DFT (PBEsol) run on CoFe6, film, in (11-20) orientation,, film thickness ~10 Å, {321}-oriented with respect to the parent cubic axes, Ru in place of the outermost Fe finished: mean nearest-neighbour distance = 2.396 Å, thickness between the outermost atoms = 9.868 Å, minimum distance d_min from a substitution site to any atom in the rest of the slab = 2.436 Å
OFR2 run on C15 Cr2Ta, substitutional Mo impurity at the Ta site (Mo_Ta), 25% Mo substitution finished: density of electronic states g(E) within roughly 0.4 eV on either side of the Fermi level = 1.137 states/eV per atom
DFT (PBEsol) run on FeSeO (space group P2_1/c), (010)-oriented surface, 10.3 Å thick film finished: mean nearest-neighbour distance = 1.939 Å, distance between the top and bottom atomic planes of the slab = 11.54 Å, shortest nearest-neighbor distance = 1.816 Å
PET-OMat-S (machine-learned potential) run on TiZr3N4 (space group Cmmm), neutral missing N atom (V_N) (next to 2 Ti and 4 Zr), supercell size: 32 atoms, reference: pure elements finished: defect formation energy = 2.97 eV
r2SCAN+SOC run on AlGa3N2As2 (space group Cm), (010)-oriented surface, 7.1 Å thick film finished: calculated min. direct gap = 1.051 eV
PET-OMat-S+D3(BJ) (machine-learned potential) run on MnMg4STe4 (space group I-4) finished: wavenumber of the lowest-lying optical phonon at the Brillouin zone centre (negative if imaginary) = 52.73 cm⁻¹
r2SCAN meta-GGA run on PdPt2Ge (space group Fmmm), substitutional Sn impurity at the Ge site (Sn_Ge), 1 in every 8 substituted finished: substitutional energy = -0.09 eV
DFT (PBEsol) run on NiTaHf2 (space group P4/mmm) finished: θD from elastic constants = 236.0 K
r2SCAN meta-GGA run on GaAgPtMg (space group F-43m), (110)-oriented surface, 11.1 Å thick film finished: work function Φ = 4.45 eV
r2SCAN+D3(BJ) run on Bi4S3 (space group C2/m) finished: density of electronic states g(E) within roughly 0.4 eV on either side of the Fermi level = 0.180 states/eV per atom
HSE06 hybrid DFT run on Ag3Ca4Ge (space group R-3m), neutral missing Ag atom (V_Ag) (next to 6 Ag and 8 Ca), supercell size: 32 atoms, reference: pure elements (remark: doubtful: it includes the strain energy of another functional's geometry) finished: defect formation energy = 0.71 eV
EAM (force field) run on FeNi3 (space group R-3m), (11-20)-oriented surface, 6.2 Å thick film finished: specific surface energy = 1.97 J m⁻²
vdW-DF-cx run on CuAgO2 (space group P6_3/mmc), neutral missing Ag atom (V_Ag), supercell size: 32 atoms, reference: pure elements (remark: doubtful: it includes the strain energy of another functional's geometry) finished: defect formation energy = 1.45 eV
OFR2 run on A15 Mo3Al (space group Pm-3n), Bi substituting for Mo, 16.7% Bi finished: density of electronic states g(E) within roughly 0.4 eV on either side of the Fermi level = 0.780 states/eV per atom
DFT (PBEsol) run on Cu4AuU (space group F-43m), substitutional Zn impurity at the Cu site (Zn_Cu), 6.25% Zn substitution (remark: not the ground state) finished: a = 7.041 Å, ⟨d⟩ from the doped site to its 6 NNs = 2.493 Å, volumetric strain based on volume per atom = 0.904 %
r2SCAN meta-GGA run on HfTiAg2 (space group P4mm), Nb substituting for Hf, 1 in 8 finished: substitutional energy = 0.71 eV
DFT (PBEsol) run on TaW2Mo4 (space group I4mm), (110) surface, 6.7 Å film finished: density of electronic states g(E) within roughly 0.2 eV on either side of the Fermi level = 1.028 states/eV per atom
DFT (PBEsol) run on Rb2KRhCl6 (space group P-3m1), S substituting for Cl, 1 in 18 finished: net μ_spin per cell = 1 μB, highest spin moment of any atom = 0.400 μB
DFT-LDA run on In2ZnPdIr2Ti2Hf (space group Amm2) finished: density of electronic states g(E) within roughly 0.4 eV on either side of the Fermi level = 0.565 states/eV per atom
DFT (PBEsol) run on YIrAl4Si2 (space group P4/mmm), Zn substituting for Al, 1 in 16 (remark: doubtful) finished: substitutional energy = 0.30 eV
HSE06 hybrid DFT run on RbK2I3 (space group P-3m1), neutral Rb-on-K antisite, 24-atom cell, from the pure elements (remark: doubtful: it includes the strain energy of another functional's geometry) finished: defect formation energy = 0.00 eV
r2SCAN meta-GGA run on PdFeZr2 (space group P4/mmm), (110)-oriented surface, 9.0 Å thick film finished: specific surface energy = 1.65 J m⁻²
HSE06 hybrid DFT run on Ag3PS4 (space group Pmn2_1), substitutional I impurity at the S site (I_S) (site 2 of 3), 1 in every 16 substituted finished: substitutional energy = 1.11 eV
SCAN+rVV10 run on AlFeCrHf (space group F-43m), neutral Al on the Hf site (Al_Hf), supercell size: 32 atoms, reference: pure elements (remark: doubtful: it includes the strain energy of another functional's geometry) finished: defect formation energy = 0.86 eV
PBEsol+SOC run on NiDySb2 (space group P4/nmm), (100)-oriented surface, 4.3 Å thick film finished: calculated energy gap = 0.00 eV
PET-MAD-S 1.6 (machine-learned potential) run on PdRuAs (space group F-43m), substitutional P impurity at the As site (P_As), 1 in every 16 substituted finished: substitutional energy = -0.83 eV
GLLB-SC run on Sn2SrTe3 (space group P-3m1) finished: electron effective mass = 0.20 m_e
HSEsol run on CdZn2Se3, sheet finished: electron affinity (EA) = 3.57 eV
r2SCAN meta-GGA run on CuLaGe2 (space group Cmcm) finished: atomic volume = 20.1 Å^3/atom
DFT (PBEsol) run on AgW5, film, in (010) orientation,, film thickness ~14 Å, {100}-oriented with respect to the parent cubic axes, Re in place of the outermost W finished: mean nearest-neighbour distance = 2.650 Å, thickness between the outermost atoms = 11.90 Å, minimum distance d_min from a substitution site to any atom in the rest of the slab = 2.586 Å
r2SCAN meta-GGA run on In2PSb (space group Ima2) finished: atomic volume = 30.3 Å^3/atom
DFT (PBEsol) run on Ca2AgO6At (space group R3), neutral Ag vacancy, 40-atom cell finished: calculated HOMO-LUMO gap = 0.000 eV